Simulation summary

Zr3Pt2S7Se3 (No. 156)
functional: revPBE0
calculated smallest direct gap: 2.013 eV

PS (No. 164)
functional: r2SCAN
calculated smallest direct gap: 0.321 eV

MgCdHg2Te4 (No. 25)
functional: HSE06
calculated smallest direct gap: 1.022 eV

Pb2CdSnSe4 (No. 156), at the lattice parameters of Pb2CdZnSe4
functional: WC
calculated smallest direct gap: 1.012 eV

ScBi3Sb2Se9 (P3m1)
functional: PBE0
calculated smallest direct gap: 1.218 eV

wurtzite GeC (No. 186)
functional: MS2
calculated smallest direct gap: 3.240 eV

BaSrHf2O6 (No. 123)
functional: r2SCAN
calculated smallest direct gap: 4.525 eV

CaIn2BaCl6 (R3), on the lattice of CaIn2PbCl6
functional: MS2
calculated smallest direct gap: 3.829 eV